Computed values

| Formula | Space group | Case | Functional | Result |
|---|---|---|---|---|
| Pb2Hg5SeTe6 | R3m | - | MACE-MPA-0 (machine-learned potential) | lowest ω<sub>opt</sub>(Γ) (< 0 if imaginary) -50.96 1/cm |
| PdPt<sub>2</sub>Ni<sub>2</sub>Ru | #123 | (001) in-plane biaxial strain of +2% | DFT (LDA) | total magnetic moment per atom 0.2 μB/atom |
| CoZr<sub>3</sub>Si<sub>3</sub> | #12 | - | PET-OMat-S (machine-learned potential) | average volume per atom 17 Å^3/atom |
| BiRbCl<sub>6</sub> | #166 | - | DFT (r2SCAN) | average volume per atom 34 Å^3/atom |
| Cu<sub>3</sub>CaO<sub>4</sub> | #65 | - | DFT-PBEsol | DOS near E<sub>F</sub> (about ±0.2 eV) 0.319 states/eV per atom; spin polarization P close to the Fermi level 0.08 %; maximum spin magnetic moment on a single atom 0.143 μ_B |
| ZnAuRhV | #119 | fixed TaRhAuZn cell | DFT (LDA) | total magnetic moment per atom 0.3 μB/atom |
| Ce<sub>2</sub>O<sub>3</sub> | #164 | under biaxial strain of -4.5% in the (11-20) plane, other dimensions fixed | hybrid DFT (HSE06) | total magnetic moment per atom 0.4 μB/atom |
| Al<sub>2</sub>W<sub>3</sub>Mo<sub>2</sub>Ta | #5 | - | PET-OMAD-S (machine-learned potential) | ΔE<sub>f</sub> -0.1 eV/atom |
| RbScGaF7 | Immm | - | DFT-PBEsol | electron band mass 0.65 mₑ |
| GaAl<sub>3</sub>BP<sub>5</sub> | #8 | -1% uniaxial strain parallel to [001] | DFT-PBEsol | direction-averaged hole mass m<sub>h</sub> (harmonic mean) 0.298 mₑ; total energy per atom referenced to zero strain 0.631 meV/atom; stress along the uniaxial loading direction (positive for tension) -1.069 GPa |
| InSc<sub>3</sub>Li<sub>4</sub>Te<sub>8</sub> | #12 | - | DFT (r2SCAN) | ΔE<sub>f</sub> -1.2 eV/atom |
| Co<sub>2</sub>Cu<sub>2</sub>Ru<sub>3</sub> | #12 | - | DFT (LDA) | total magnetic moment per atom 0.3 μB/atom |